First-principles data

Task: estimate the HSE06 hybrid DFT result for the (100) face of MgPb4Se5 (space group C2/m, #12) (6.1 Å film).
Answer: theoretical lowest direct bandgap 1.638 eV

Q: What does HSE06 hybrid DFT give for the (100) face of CGe3Si2 (space group I-4m2, #119) (5.5 Å film, hydrogen-capped)?
A: The theoretical lowest direct bandgap is 1.209 eV.

Task: estimate the HSE06@PBE result for LiBC (space group P63/mmc).
Answer: theoretical lowest direct bandgap 1.943 eV

Task: estimate the HISS result for ordered Mg0.5Cd0.5S (space group P-4m2, #115).
Answer: theoretical lowest direct bandgap 3.498 eV

Task: estimate the r2SCAN+D3(BJ)+SOC result for the (11-20) face of LiLuSTe (space group P3m1, #156) (6.1 Å film).
Answer: theoretical lowest direct bandgap 2.077 eV

Task: estimate the HSE06 hybrid DFT result for the (010) surface of Cu2HgGeS3Te (space group Cm) (7.9 Å film).
Answer: theoretical lowest direct bandgap 2.115 eV

Q: What does HSE06+D3(BJ) give for a sheet of S5Se5Sn4Ti (space group Cm, #8) (1 layer)?
A: The theoretical lowest direct bandgap is 1.417 eV.

Task: estimate the r2SCAN meta-GGA result for Pb3Se2Sn2Te3 (space group C2/m, #12).
Answer: theoretical lowest direct bandgap 0.399 eV

Task: estimate the DFT (PBEsol) result for the (110) face of Cl2IRbSn (space group P21/m, #11) (9.2 Å film).
Answer: theoretical lowest direct bandgap 2.994 eV

Q: What does r2SCAN meta-GGA give for the (110) face of As4Fe (space group C2/m, #12) (10.5 Å film) (remark: doubtful: the gap is so narrow that the bands may be crossed or inverted)?
A: The theoretical lowest direct bandgap is 0.256 eV.

Task: estimate the HSE06 hybrid DFT result for the (001) surface of Li2SnF6 (space group P42/mnm) (9.2 Å film).
Answer: theoretical lowest direct bandgap 7.852 eV

Q: What does HISS give for the (11-20) face of Ba2CdO2S2Zn (space group P3m1, #156) (6.1 Å film)?
A: The theoretical lowest direct bandgap is 3.777 eV.

Task: estimate the HSE06 hybrid DFT result for the (100) surface of CdHg2STe2 (space group Imm2) (6.7 Å film).
Answer: theoretical lowest direct bandgap 1.266 eV

Task: estimate the HSEsol result for the (11-20) face of CsSe4TlY2 (space group P-6m2, #187) (6.2 Å film).
Answer: theoretical lowest direct bandgap 2.345 eV

Q: What does r2SCAN meta-GGA give for the (001) face of IrSbTe (space group P213, #198) (6.4 Å film)?
A: The theoretical lowest direct bandgap is 0.443 eV.

Q: What does HLE16 give for the (001) face of Ag2RaSe4Si (space group I222, #23) (8.4 Å film)?
A: The theoretical lowest direct bandgap is 2.449 eV.

Q: What does rVV10 give for ordered Hf0.4Zr0.6Se2 (space group C2/m, #12)?
A: The theoretical lowest direct bandgap is 0.382 eV.

Q: What does HSE06 hybrid DFT give for the (010) surface of Tl5BiSe4 (space group C2/m) (8.6 Å film)?
A: The theoretical lowest direct bandgap is 1.635 eV.

Q: What does HSE06 hybrid DFT give for the (101) face of sodium alanate (space group I41/a, #88) (9.0 Å film)?
A: The theoretical lowest direct bandgap is 5.561 eV.

Q: What does r2SCAN+rVV10 give for K2MgH4 (space group I4/mmm)?
A: The theoretical lowest direct bandgap is 4.314 eV.

Q: What does r2SCAN meta-GGA give for the (11-20) surface of InGaNAs (space group R3m) (5.6 Å film)?
A: The theoretical lowest direct bandgap is 0.768 eV.

Task: estimate the HSEsol+SOC result for the (100) face of lead dioxide (space group Pnma, #62) (16.3 Å film).
Answer: theoretical lowest direct bandgap 0.842 eV

Task: estimate the HSE06 hybrid DFT result for the (11-20) face of ordered AlP0.5As0.5 (space group R-3m, #166) (7.2 Å film).
Answer: theoretical lowest direct bandgap 0.867 eV

Task: estimate the HSE06 hybrid DFT result for cesium tetrafluoroborate (space group Pnma, #62).
Answer: theoretical lowest direct bandgap 9.815 eV